crystal  symmetry  case  theory  remark  result
the gas-phase dissociative electron attachment e⁻ + SiH3O → Si(O)H2⁻ + H  -  parent molecule: siloxy radical  PBE0-D3(BJ)//ωB97X-D3(BJ)  not checked against measurements  E_th (thermochemical, 0 K) 0.43 eV
zinc-blende GaAs  F-43m  Br on As's site  HSE06  a further charge may be stable  most positive stable charge 2 e; minimum stable charge state 0.00 e
reaction Mo(OH)₂(g) + e⁻ → Mo(OH)⁺(g) + OH(g) + 2e⁻  -  -  PBE0-D3(BJ)//ωB97X-D3(BJ)  not checked against measurements  E_th (thermochemical, 0 K) 11.73 eV
dissociation of adsorbed CCN into C2* and N* on Al-terminated Al₃Ti(110)  -  -  rev-vdW-DF2  this method missed its lab check  activation energy from the adsorbed reactant 1.47 eV
Mo(110), with half a layer of O in threefold hollows (2×1)  -  surface Mo atom (bonded to 2 O and 10 Mo, and to N of the adsorbate; 1.1 Å below the adsorbate-free surface's top heavy atom) beside intact adsorbed benzotriazole, coverage 0.89 per nm²  RPBE ΔSCF on r2SCAN+rVV10 geometries  its lab check passed, but had no case like this  molybdenum 3d5/2 electron binding energy below the Fermi level after calibration against a single experimental peak 228.36 eV; binding energy offset of the molybdenum 3d5/2 photoemission peak from the substrate's own peak 0.46 eV
monoclinic YAl₃N₄  No. 8  Mo_Al defect, chemically ordered alloy, 2a site, 4 N neighbors, mean bond length 1.95 Å  HSE06  -  most positive stable charge 3 e; minimum stable charge state -1 e
amorphous InGaO_x (In/Ga = 3/1)  -  O atom (bonded to 3 In and 1 Ga; 3.70 Å from the defect) at an O vacancy (charge 0; the missing O was bonded to 4 In; nearest metals In at 1.8 Å, In at 2.2 Å, In at 2.3 Å, In at 2.4 Å and Ga at 3.6 Å)  HSE06 on r2SCAN geometries  such values missed their lab check; a learned potential made the glass  oxygen-17 quadrupolar coupling C_Q 2.82 MHz
gaseous SiMe(CF3)  -  name: methyl(trifluoromethyl)silicon  binary-encounter-Bethe (BEB) theory on Hartree-Fock orbitals with an ωB97M-V threshold  not checked against measurements  70 eV total electron ionisation (EI) cross-section 9.76 Å²; 100 eV total electron ionisation (EI) cross-section 9.91 Å²; 200 eV total electron ionisation (EI) cross-section 8.42 Å²; 500 eV total electron ionisation (EI) cross-section 5.26 Å²; 1000 eV total electron ionisation (EI) cross-section 3.28 Å²
hexagonal HfI₃  No. 193  -  optB88-vdW//rev-vdW-DF2  not checked against measurements; has imaginary modes  ΔH_f(298 K) from Hf(s) and I2(g, 1 bar), harmonic approximation -1.219 eV atom⁻¹
Sc substituting for Al at the coincidence interface of Al3Sc(111) with two sheets of graphene  -  3:16 surface-cell matching with a 30° twist, graphene strained in plane by 1.8% and 1.8%, one antisite per 0.87 nm²  r2SCAN+rVV10  not checked against measurements; an idealized interface, with no sites tried inside the graphene  antisite free-surface segregation energy, Al₃Sc fracture surface vs bulk Al₃Sc substitutional site (negative if favourable) -0.63 eV
In₂O₃ in the amorphous phase  -  In atom (neighbours O at 2.10, 2.25, 2.25, 2.26, 2.27 and 2.28 Å; nearest metal In at 3.19 Å), pristine, quenched model 3  r2SCAN  not checked against measurements; a learned potential made the glass  initial-state In 1s core-level shift (CLS) from the mean In binding energy in the defect-free film 0.16 eV
Pca2₁ ZrO₂ with 6.25% Ga on cation sites and 3.12% F on anion sites  -  fully relaxed, single Zr₃₀Ga₂O₆₂F₂ SQS  r2SCAN+rVV10  not checked against measurements  calculated E_g (counting any defect levels) 4.45 eV